Computed values

We ran rev-vdW-DF2 on the surface reaction BH₂N(C(CH₃)(NCH₃))(CH₃)(ads) → Me-amd(ads) + BH₂(ads) on Ru(101̄1) (Me-amd: N,N'-dimethylacetamidinate) (remark: not checked against measurements) and found that its energy of reaction with all species adsorbed separately is -0.02 eV.

When the reaction MoCl5 → MoCl4* + Cl* at a full inhibitor layer of benzotriazole (bound by benzotriazole → C6H5N3*; 2.0 per nm²) on bare Mo(110) (1.54 nm² cell) is calculated with rev-vdW-DF2//r2SCAN+rVV10 (remark: not checked against measurements; the inhibitors move aside, over an unknown barrier), the E(adsorbed products) − E(separated reactants) is -4.14 eV.